First-principles data

alpha-Al2O3 in R-3c, Y on Al's site next to interstitial O, charge +2, spin 1, about C1 symmetry, nucleus: O with 3 Al at 1.90 to 2.17 Å, 1 O at 2.08 Å and 1 Y at 2.35 Å, 4.87 Å from the atom with the most spin by hybrid DFT (HSE06) => principal ¹⁷O hyperfine value (smallest in size) 21.6 MHz, principal ¹⁷O hyperfine value (middle in size) 21.6 MHz, principal ¹⁷O hyperfine value (largest in size) -120 MHz, core-polarization part of the isotropic ¹⁷O hyperfine coupling 40.0 MHz
monoclinic HfO2, La_Hf–La_Hf pair, charge -1, spin 1/2, about C1 symmetry, nucleus: O with 2 Hf at 2.08 to 2.12 Å and 2 La at 2.38 to 2.39 Å, 2.52 Å from the atom with the most spin by hybrid DFT (HSE06) (remark: this charge is never the stable one) => principal ¹⁷O hyperfine value (smallest in size) 1.79 MHz, principal ¹⁷O hyperfine value (middle in size) 1.91 MHz, principal ¹⁷O hyperfine value (largest in size) -22.3 MHz, core-polarization part of the isotropic ¹⁷O hyperfine coupling 6.56 MHz
beta-Ga2O3 in C2/m, Fe on Ga's site next to Sn on Ga's site, charge +1, spin 5/2, on the Ga site with 6 O at a mean 2.00 Å and the Ga site with 6 O at a mean 2.00 Å, about C1 symmetry, nucleus: O with 2 Ga at 1.89 to 2.13 Å, 1 Sn at 2.09 Å and 1 Fe at 2.10 Å, 2.1 Å from the atom with the most spin by hybrid DFT (HSE06) => principal ¹⁷O hyperfine value (smallest in size) -6.37 MHz, principal ¹⁷O hyperfine value (middle in size) -6.46 MHz, principal ¹⁷O hyperfine value (largest in size) -14.3 MHz, core-polarization part of the isotropic ¹⁷O hyperfine coupling 1.81 MHz
monoclinic ZrO2, Ti_Zr–Mg_Zr pair, charge -1, spin 1/2, about C1 symmetry, nucleus: O with 1 Mg at 2.17 Å and 2 Zr at 2.21 to 2.26 Å, with the most spin by hybrid DFT (HSE06) (remark: this charge is never the stable one) => principal ¹⁷O hyperfine value (smallest in size) 82.3 MHz, principal ¹⁷O hyperfine value (middle in size) 83.0 MHz, principal ¹⁷O hyperfine value (largest in size) -298 MHz, core-polarization part of the isotropic ¹⁷O hyperfine coupling 108 MHz